Simulation summary

* Ga3P2N, sheet: RPBE average in-plane Young's modulus of the sheet 69.27 N/m
* GeBrI, 2D sheet: GGA-PBE average in-plane Young's modulus of the sheet 23.19 N/m
* tungsten disulphide (WS2), 2D sheet: SevenNet-0 (machine-learned potential) average in-plane Young's modulus of the sheet 78.00 N/m
* BAs, sheet: MACE-MPA-0+D3(BJ) (machine-learned potential) average in-plane Young's modulus of the sheet 79.15 N/m